We ran hybrid DFT (HSE06) on neutral V_C (site 3 of 3) in HfTi₅C₃N₃ [P4mm, tetragonal] (48-site supercell) and found that its DOS within ~0.4 eV of E_F is 0.264 states/eV per atom.
We ran DFT (LDA) on a (100)-cut slab of TaRu₂Ge (thickness t ≈ 8 Å (ordered-cell indices), Fe substitution at the outermost Ru sites) and found that its DOS within ~0.2 eV of E_F is 0.842 states/eV per atom, its spin polarisation in the vicinity of the Fermi level is -42.00 % and its maximum site-projected spin moment is 1.449 μB.
We ran vdW-DF2 on neutral V_Se (site 2 of 4) in Mo₄SSe₄Te₃ [Cm, monoclinic] (24-site supercell) (remark: doubtful) and found that its total magnetic moment per cell is 0.118 μB and its maximum site-projected spin moment is 0.061 μB.
When neutral V_Rh (site 2 of 3) in Ca₂Rh₄InSb₃ [P4̄m2, tetragonal] (30-atom supercell, referenced to the pure elements) is calculated with vdW-DF-C09 (remark: doubtful: it includes the strain energy of another functional's geometry), the formation enthalpy is 0.82 eV.
We ran DFT (r2SCAN) on neutral Si_Rh in SrRh₂SiAs [I4mm, tetragonal] (25-atom supercell, referenced to the pure elements) and found that its formation enthalpy is 2.37 eV.
When W_Mo in Nb₂MoSi₂ [P4/mbm, tetragonal] (1/6 substitution) is calculated with AM05, the DOS within ~0.4 eV of E_F is 0.635 states/eV per atom.
When neutral N_Ga in Sr₂RuGaN [P4/mmm, tetragonal] (30-atom supercell, referenced to the pure elements) is calculated with hybrid DFT (HSE06) (remark: doubtful: it includes the strain energy of another functional's geometry), the formation enthalpy is 2.12 eV.
When the (110) surface of MnCo2Al3 [P4/mmm] (6.0 Å film) is calculated with DFT (r2SCAN), the total magnetic moment per atom is 0.77 μB per atom.
When Au_Ge in Hf₃Ge₂ [P4/mbm, tetragonal] (1/12 substitution) is calculated with DFT (PBEsol), the DOS within ~0.4 eV of E_F is 0.690 states/eV per atom.
When MgSc₂GeO₆ [R3, rhombohedral] is calculated with MACE-MPA-0 (machine-learned potential), the ΔH_f is -2.95 eV per atom.
We ran DFT (PBEsol) on neutral antisite vanadium on the Ir sublattice (site 2 of 2) in VMoIr₆ [P6̄m2, hexagonal] (24-site supercell) and found that its DOS within ~0.4 eV of E_F is 0.636 states/eV per atom.
When a (112̄0)-oriented BaZrP₂ surface [R3̄m, rhombohedral] (film thickness 9.8 Å) is calculated with r2SCAN+SOC, the DOS within ~0.2 eV of E_F is 0.186 states/eV per atom.
We ran hybrid DFT (HSE06) on neutral Cuᵢ in CaMgF₄ [C2/c, monoclinic] (24-site supercell) (remark: doubtful) and found that its calculated widest gap in the density of states around E_F is 2.397 eV.
We ran SevenNet-l3i5 (machine-learned potential) on S_As in Sr₅As₃H [P6₃/mcm, hexagonal] (1/12 substitution) and found that its ΔE_sub is -1.28 eV.
When a (001)-oriented MgZrSn surface [P4/nmm, tetragonal] (film thickness 7.8 Å) is calculated with DFT (r2SCAN), the WF is 4.17 eV.
When ScZr₄In [Cmmm, orthorhombic] is calculated with DFT (r2SCAN), the a-axis lattice constant is 4.454 Å, the lattice parameter b is 14.40 Å, the cell length c is 4.303 Å, the ρ is 6.312 g/cm³, the average nearest-neighbour interatomic distance is 3.097 Å and the separation of the closest pair of atoms is 3.097 Å.
When neutral V_Ge in YMn₂Ge₂ [I4/mmm, tetragonal] (25-site supercell) is calculated with HISS, the DOS within ~0.4 eV of E_F is 0.271 states/eV per atom, the spin polarisation in the vicinity of the Fermi level is -19.50 %, the total magnetic moment per cell is 42.11 μB and the maximum site-projected spin moment is 4.318 μB.
We ran r2SCAN+SOC on In substituting for Pt in Pt2Al3 [P-3m1] (5.56% In) and found that its DOS within ~0.4 eV of E_F is 0.149 states/eV per atom.
When Rh₂AgSe₄ [I4₁/amd, tetragonal] is calculated with HSE12, the DOS within ~0.4 eV of E_F is 0.375 states/eV per atom.
When a (100)-oriented CaAgCuSi₂ surface [I4̄m2, tetragonal] (film thickness 6.2 Å) is calculated with DFT (PBEsol), the calculated band-gap energy is 0.00 eV.
We ran r2SCAN-L on a (110)-oriented YMn₄Si₂ surface [Cmmm, orthorhombic] (film thickness 14.7 Å) and found that its DOS within ~0.2 eV of E_F is 0.825 states/eV per atom.
When Li₂RaGeTeSe₃ [Cm, monoclinic] is calculated with DFT (PBEsol), the harmonic mean of the directional hole effective masses is 0.686 m0 and the ΔE_mix vs. I4̄2m Li₂RaGeSe₄ and I4̄2m Li₂RaGeTe₄ is 9.191 meV per atom.
We ran DFT (PBEsol) on neutral Hᵢ in Fr₂CdSe₂ [Ibam, orthorhombic] (30-site supercell) (remark: doubtful) and found that its calculated widest gap in the density of states around E_F is 0.788 eV.
We ran DFT (r2SCAN) on Y2RuIr3Ga4 [P-4m2] and found that its DOS within ~0.4 eV of E_F is 0.468 states/eV per atom.